First-principles data

When an O vacancy near the interface of Hf0.5Zr0.5O2/SiO2 on Si(001) (2.8 Å into the amorphous Hf0.5Zr0.5O2 from interface 3, the second interface of SiO2 with Hf0.5Zr0.5O2, at a site bonded to 1 Hf + 3 Zr) is calculated with HSE06 (remark: one site in one model; a metastable level; this method missed its lab check), the transition level above valence band of Si (+1/0) is 0.32 eV, the transition level below conduction band of Si (+1/0) is 0.81 eV, the transition level above valence band of amorphous Hf0.5Zr0.5O2 (+1/0) is 3.56 eV, the transition level below conduction band of amorphous Hf0.5Zr0.5O2 (+1/0) is 1.75 eV, the transition level above valence band of amorphous SiO2 (+1/0) is 4.18 eV and the transition level below conduction band of amorphous SiO2 (+1/0) is 3.30 eV.
We ran HSE06 on a Si dangling bond (backed by three Si, a centre of the Pb family) near the interface of nitrided SiO2 on Si(110) (0.8 Å into the Si from interface 1) (remark: one site in one model; this method failed its lab check) and found that its transition level above valence band of Si (+1/0) is 0.10 eV, its transition level below conduction band of Si (+1/0) is 1.03 eV, its transition level above valence band of amorphous SiO2 (+1/0) is 3.58 eV, its transition level below conduction band of amorphous SiO2 (+1/0) is 3.89 eV, its transition level above valence band of Si (0/-1) is 0.96 eV and its transition level below conduction band of Si (0/-1) is 0.16 eV.
We ran r2SCAN on an O vacancy near the interface of a HfO2 and SiO2 bilayer on Si(001), HfO2 outermost (2.6 Å into the amorphous SiO2 from interface 3, the second interface of SiO2 with HfO2, at a site bonded to 1 Hf + 1 Si) (remark: one site in one model; a metastable level in HSE06; the same calculation in HSE06 missed its lab check) and found that its transition level above valence band of Si (+1/0) is 0.17 eV.
When a Si dangling bond (backed by two Si and one O) with P in place of the Si near the interface of Al2O3 on Si(001) (0.6 Å below the upper Al2O3/Si(001) interface (interface 1), in the Si) is calculated with TASK (remark: one site in one model; the defect moves or rebonds away from this site; the same calculation in HSE06 missed its lab check), the transition level above valence band of Si (-1/-2) is 0.41 eV.
When V_N defect in the interface region of Si3N4 on Si(111) (site in the amorphous Si3N4 film, 3.6 Å off interface 2, CN = 3 (Si)) is calculated with r2SCAN (remark: one site in one model; one charge is only metastable; the glass itself may hold the carrier; the carrier is trapped on other atoms nearby; not converged with the cell's size; the same calculation in HSE06 missed its lab check), the transition level above valence band of Si (+3/+2) is -0.28 eV.
When a Si dangling bond (backed by two N and one O) near the interface of Si4O5N2 on Si(001) (1.9 Å into the amorphous Si4O5N2 from interface 1) is calculated with TASK (remark: one site in one model; the same calculation in HSE06 missed its lab check), the transition level above valence band of Si (+1/0) is 0.68 eV.
When three-coordinated Si defect (2 × N, 1 × O neighbors) near the interface of Si(001) with Si2N2O (within non-crystalline Si2N2O, 3.5 Å from interface no. 1) is calculated with r2SCAN (remark: one site in one model; one charge is only metastable; the same calculation in HSE06 missed its lab check), the transition level above valence band of Si (+1/0) is -0.82 eV and the transition level above valence band of Si (0/-1) is 1.11 eV.
We ran r2SCAN on interstitial H near the HfO2/Si(001) interface (0.9 Å into the Si from interface 1, the upper (001) face of Si against HfO2, bonded to 1 O at charge +1, bonded to 1 Si at charge -1) (remark: one site in one model; one charge is only metastable; the same calculation in HSE06 missed its lab check) and found that its transition level above valence band of Si (0/-1) is -0.40 eV.